formula	space group	system	functional	DOS within ~0.4 eV of E_F [states/eV per atom]
Y5As3	P63/mcm	Sr substituting for Y (15-fold site), 1 in 20	DFT (r2SCAN)	0.671
Ti4WRu3	P4/mmm	Ta substituting for Ti (8-fold site), 1 in 16	DFT (r2SCAN)	0.502
SrMo31	Fm-3m	-	r2SCAN+D3(BJ)-ATM	0.571
Hf2Cu2GeSiSb2	P-4m2	-	hybrid DFT (HSE06)	0.177
ScNi4Au	F-43m	Zn dopant on a Ni site, 3.12% Zn doping	DFT-PBEsol	1.080
MoN	P31c	Cu substituting for Mo (site 1 of 2), 1 in 16	DFT (r2SCAN)	0.401
Nb2V2CN3	P3m1	neutral N self-interstitial, cell size N_atoms = 32	hybrid DFT (HSE06)	0.259
Ti2AlN	P6_3/mmc	As dopant on an Al site, 1 out of 8	hybrid DFT (HSE06)	0.324